r2SCAN run on amorphous InGaZnO₄ quenched at 270 K/ps, O atom (bonded to 3 In and 1 Ga; 3.66 Å from the defect) at interstitial H (charge -1; as H on metal; nearest metals Ga at 1.6 Å, Ga at 2.3 Å, In at 2.5 Å, Ga at 3.0 Å and Ga at 3.2 Å) (remark: such values missed their lab check; a learned potential made the glass; usually not the lowest form at this charge) finished: ¹⁷O C_Q = -3.27 MHz, electric field gradient asymmetry parameter = 0.67
HSE06 on r2SCAN geometries run on amorphous In-Ga-Zn-O (In:Ga:Zn = 5:1:3), O atom (bonded to 2 In and 2 Zn; 3.12 Å from the defect) at an O vacancy holding one H (charge +1; as H on metal; the missing O was bonded to 1 Ga and 2 Zn; nearest metals Ga at 1.8 Å, Zn at 2.0 Å, Zn at 2.3 Å, Zn at 2.9 Å and Zn at 3.2 Å) (remark: such values missed their lab check; a learned potential made the glass) finished: ¹⁷O C_Q = -2.87 MHz
HSE06 on r2SCAN geometries run on amorphous indium-gallium oxide (3:1 In:Ga), O atom (bonded to 3 In and 1 Ga; 3.81 Å from the defect) at an O vacancy (charge +2; the missing O was bonded to 4 In; nearest metals In at 2.0 Å, In at 2.2 Å, In at 2.3 Å, In at 3.0 Å and Ga at 3.2 Å) (remark: such values missed their lab check; a learned potential made the glass) finished: ¹⁷O C_Q = 1.70 MHz
HSE06 on r2SCAN geometries run on amorphous gallium-zinc oxide (1:2 Ga:Zn), O atom (bonded to 2 Ga and 2 Zn at 1.87 to 2.17 Å), sample 2, generated by quenching, no defect introduced (remark: such values missed their lab check; a learned potential made the glass) finished: ¹⁷O C_Q = -2.71 MHz